Computed values

threefold-coordinated oxygen vacancy adjacent to Sr in HfO2 at Δμ(O) = −3.9 eV by DFT-HSE06 (remark: Fermi level 2 eV below the conduction edge) => formation energy 2.73 eV
HfAsS4 (Pm) by r2SCAN+rVV10 => density 4.62 g/cm³, cohesive energy 4.53 eV/atom
KVTeO6 (P21/m) by r2SCAN+U => net moment 0.00 μB/atom
barium cobalt niobium oxide Ba2CoNbO6 (I4/mmm) by DFT-r2SCAN => volume 13.3 Å³/atom
AcPt2Ge (Cmcm), (131) surface by RPBE (remark: on (131), nearest to Ac and Pt) => energy of CH4's fragments side by side in RPBE 1.03 eV
indium zirconium nitride In3Zr4N3 (R-3m) by DFT-r2SCAN => density 7.52 g/cm³, cohesive energy 5.68 eV/atom, states at Fermi level 0.27 per eV per atom
copper zinc sulfide CuZnS2 (P3m1) by DFT-r2SCAN => volume 18.4 Å³/atom
elpasolite Cs2NaYF6 (Fm-3m) by DFT-r2SCAN => energy of formation -3.60 eV/atom
vanadium iron phosphide VFeP2 (P63/mmc) by DFT-r2SCAN => energy of formation -0.58 eV/atom
Sr2CoSbO6 (P-1) by r2SCAN+U => density 6.06 g/cm³, energy above competing phases -2 meV/atom
copper zinc sulfide Cu5Zn6S9 (P3m1) by DFT-r2SCAN => net moment 0.00 μB/atom
system with formula (HF)2(HCl)2(H2S) by counterpoise-corrected MP2/CBS with CCSD(T) correction for pairs => share of the interaction beyond pairs 32.7 %
SrSeCl (C2/m), (20-1) surface by vdW-DF-cx => surface energy 0.18 J/m2
HgVO3 (P-1) by r2SCAN+rVV10 => energy of formation -1.91 eV/atom
HfIr2Pt intermetallic (C2/m), (001) slab by DFT-r2SCAN => surface energy 2.29 J/m2
InSc[Rh(CN)6]2 by PBE-D3 => stiffness under even strain 51.7 GPa, binding of H2O 28.2 kJ/mol, largest sphere that fits 4.28 Å
Ag3Te2S (Cmcm) by r2SCAN+rVV10 => net moment 0.00 μB/atom
BaDy2NiO5 (Immm) by DFT-r2SCAN => mean surface energy of the equilibrium shape 1.18 J/m², flatness of the equilibrium shape 1, formation energy of a 5 nm particle -2.958 eV per atom
Cu3Au-type Nb3Si by DFT-r2SCAN => net moment 0.00 μB/atom
WIr3 intermetallic (Pm-3m) by DFT-PBE => calculated band gap 0.00 eV
Gd2(CN2)3 (C2/m) by DFT-r2SCAN => largest atomic moment 6.89 μB, magnetisation 0.00 T, lead of parallel spins over the best other order -2 meV per magnetic atom
thallium zinc selenide Tl2Zn3Se4 (Amm2) by r2SCAN+rVV10 => energy of formation -0.65 eV/atom
CaLa (P4/mmm) by DFT-r2SCAN => density 3.70 g/cm³, energy above competing phases 117 meV/atom, cohesive energy 2.89 eV/atom, states at Fermi level 1.54 per eV per atom
WSe2 containing 10^20.55 Nb atoms/cm³, grown at 900 °C and anion richness 0.5 (0 = anion-poor, 1 = anion-rich) by HSE06 defect energies with mass action (remark: in holes, at the solubility limit) => log10 of the doping limit per cm³ 20.89